Computed values

With PBEsol, we obtain for the band of the bend of OH bonded to Hf (2 modes per cell) at the reacting site before the step Hf-O-H* + Zr(NMe2)4 → Hf-O-Zr(NMe2)3* + HNMe2 (earlier: HfCl4 binds at O-H and loses Cl as HCl, then H2O replaces the grafted group's Cl with OH, releasing HCl (three times)) on SiO2(101) (α-cristobalite, 4.9 single silanols/nm²) (computational cell 1.6 nm² in area) (remark: not checked against measurements; less sure, as it couples to atoms that were held) an IR intensity per cell from the dynamic dipole normal to the surface of 3.7 km/mol.
Calculations on the band of the torsion of CH3 bonded to N (mixed with the Hf-N stretch of N bonded to two C and Hf; torsion of CH3 bonded to C; one mode per cell) at the reacting site after the step Si-H* + Hf(NEtMe)4 → Si-Hf(NEtMe)3* + HNEtMe on Si(111) with a full monolayer of H in on-top sites (computational cell 1.2 nm² in area) with PBEsol (remark: not checked against measurements; the product may have lower forms; rough, from few k-points) yield an IR band intensity per simulation cell (sum over both field directions parallel to the surface) of 6.5 km/mol.